Calculated properties

Task: estimate the r2SCAN+rVV10 result for the reaction Al(CH3)3(g) → Al(CH3)2* + CH3* (dissociative adsorption; Al(CH3)2 goes to the N rest atom and CH3 to the In adatom) at an adatom and the nearest rest atom (bare In and bare N) on clean InN(000-1)-2×2 with In adatoms (1.30 nm² cell).
Answer: product-state bond length of the newly formed Al–N bond 1.81 Å and product-state bond length of the newly formed C–In bond 2.15 Å